First-principles data

Crystal; System; Functional; Remark; Result
gas-phase reaction SiH(CH3)3 → Si(CH3)2 + CH4; -; PBE0-D3(BJ); the same calculation in ωB97M-V missed its lab check on main-group barriers; "enthalpy barrier at 298 K for one step 304.3 kJ mol⁻¹; activation entropy of an individual reaction step at 298 K and 1 bar 13 J/(mol K)"
the gas-phase abstraction SiH2Cl2 + SiCl3 → SiH2Cl + SiCl4; -; PW6B95-D3(BJ)//ωB97X-D3(BJ); the same calculation in ωB97M-V missed its lab check on activation energies; activation enthalpy at 298 K relative to the separated reactants on the doublet surface 65.0 kJ mol⁻¹
gas-phase reaction Ti(OiPr)4 + H2S → Ti(OiPr)3(SH) + iPrOH; -; ωB97M-V//PBE0-D3(BJ); "not checked against measurements; the saddle lies below the separated products; the barrier from the reactants' complex may be much higher"; "ΔH^‡ at 298 K for one step, referenced to isolated reactants 31.6 kJ mol⁻¹; Δ‡G (one step, 298 K, 1 bar, from separated reactants) 81 kJ mol⁻¹; Δ‡G (one step, 500 K, 1 bar, from separated reactants) 115 kJ mol⁻¹; Δ‡G (one step, 700 K, 1 bar, from separated reactants) 148 kJ mol⁻¹"
gas-phase reaction AlH2(dmap) → AlH(CH3N(CH2)CH2CH(CH3)O) + H2; dmap: 1-dimethylamino-2-propoxide; ωB97M(2)//PBE0-D3(BJ); the same calculation in ωB97M-V missed its lab check on main-group barriers; enthalpy barrier at 298 K for one step 234.0 kJ mol⁻¹
gas-phase reaction Zr(OMe)3(OiPr) → ZrH(OMe)3 + Me2CO; -; CCSD(T)//ωB97M-V; "not checked against measurements; the saddle lies below the separated products"; one-step enthalpic barrier at 298 K 187.7 kJ mol⁻¹
gas-phase reaction Zn(NEtMe)2 → ZnH(NEtMe) + MeN=CHMe; -; ωB97M(2)//PBE0-D3(BJ); not checked against measurements; one-step enthalpic barrier at 298 K 171.6 kJ mol⁻¹
the gas-phase reaction SiH3Cl → SiH2 + HCl; -; optB88-vdW//ωB97M-V; "the same calculation in ωB97M-V missed its lab check on main-group barriers; the saddle lies below the separated products"; enthalpy barrier at 298 K for one step 272.6 kJ mol⁻¹
gas-phase reaction CH2CHI → C2H2 + HI; -; r2SCAN-D4//PBE0-D3(BJ); the same calculation in ωB97M-V missed its lab check on main-group barriers; enthalpy barrier at 298 K for one step 235.2 kJ mol⁻¹
the gas-phase reaction MoH2Cp2 + Si(OH)(OSiH3)3 → MoHCp2(OH) + SiH(OSiH3)3; "second reactant: a molecular model of a lone silanol; surface modeled: silica"; PW6B95-D3(BJ)//ωB97X-D3(BJ); not checked against measurements; enthalpy of activation at 298 K (singlet pathway, from separated reactants) 166.6 kJ mol⁻¹
gas-phase reaction Ru(C2H5)Cp(CO)2 + cyclo[OSiH2OSiH2] → Ru(OSiH2OSiH2CH2CH3)Cp(CO)2; "second reactant: a molecular model of a siloxane ring of two Si; surface modeled: silica"; r2SCAN-D4//ωB97X-D3(BJ); "not checked against measurements; part of the path wasn't followed, so the barrier may be higher"; enthalpy of activation at 298 K (singlet pathway, from separated reactants) 184.4 kJ mol⁻¹
the gas-phase reaction SiMe3(NEt2) + H2O → SiMe3(OH) + HNEt2; -; ωB97M(2)//PBE0-D3(BJ); "not checked against measurements; the barrier from the reactants' complex may be much higher"; ΔH^‡ at 298 K for one step, referenced to isolated reactants 85.0 kJ mol⁻¹
protolytic elimination of CH3CHCH2 from Ir(CH2CHCH2)(CO)3 + CH3OH to form Ir(CH3O)(CO)3 in the gas phase; -; PBE0-D3(BJ)//ωB97X-D3(BJ); the same calculation in ωB97M-V missed its lab check on activation energies; enthalpy of activation at 298 K (singlet pathway, from separated reactants) 66.9 kJ mol⁻¹